{"compound": "SnSi2CGe2", "space_group": "Imm2", "system": "(100) surface, 5.4 Å film", "method": "PBEsol", "average nearest-neighbor distance [Å]": 2.173, "film thickness t from the outermost nuclear positions [Å]": 4.818, "minimum interatomic distance [Å]": 1.415}
{"compound": "ordered Si₀.₈₇₅Ge₀.₁₂₅", "space_group": "#8", "method": "GFN1-xTB (tight binding)", "mixing enthalpy (reference states: Si and Ge, both in space group P63/mmc) [meV/atom]": -50.13}
{"compound": "tellurobismuthite (Bi₂Te₃)", "system": "two-dimensional crystal, 2 ML", "method": "PBEsol", "electron band mass [m_0]": 0.08}
{"compound": "TiSi (titanium silicide)", "space_group": "#65", "system": "(1 0 0) slab, 3.6 Å thick film", "method": "PBEsol", "WF [eV]": 3.85}
{"compound": "Zr₁₀Al₆O (zirconium aluminum oxide)", "space_group": "#162", "system": "neutral V_Al, relative to the pure elements, supercell of 34 atoms", "method": "MACE-MPA-0 (machine-learned potential)", "defect formation enthalpy ΔHf [eV]": 2.19}
{"compound": "ordered In₀.₅Ga₀.₅N", "space_group": "#156", "system": "(11-20) slab, 5.0 Å thick film", "method": "PBEsol", "average nearest-neighbor distance [Å]": 1.939, "film thickness t from the outermost nuclear positions [Å]": 3.605, "minimum interatomic distance [Å]": 1.848}
{"compound": "Ru", "space_group": "Fm-3m", "system": "(001) surface, 9.5 Å film", "method": "PBE", "surface energy per unit area [J m-2]": 3.01}
{"compound": "Ru2CoSn", "space_group": "Fm-3m", "system": "(110) surface, 4.3 Å film", "method": "PBEsol", "WF [eV]": 4.66}
{"compound": "ordered Pd₃Zn₀.₅Hg₀.₅", "space_group": "#187", "system": "neutral Zn_Pd (site 1 of 2), calculated in a cell of 24 atoms", "method": "LDA", "average displacement of first-nearest-neighbor atoms away from the defect site [Å]": -0.021, "displacement d_max of the most displaced host atom [Å]": 0.136}
{"compound": "1T-TiSe₂", "system": "two-dimensional crystal, 3 ML", "method": "r2SCAN", "DOS within ~0.2 eV of EF [states/eV per atom]": 0.227}
{"compound": "HT-clinoenstatite MgSiO₃", "system": "(0 0 1) slab, 5.0 Å thick film", "method": "PBE", "CBM depth below vacuum [eV]": 2.54}
{"compound": "HfTi2N3", "space_group": "P2/m", "system": "neutral N vacancy (site 2 of 4), 24-atom cell, from the pure elements", "method": "SevenNet-l3i5 (machine-learned potential)", "defect formation enthalpy ΔHf [eV]": 3.50}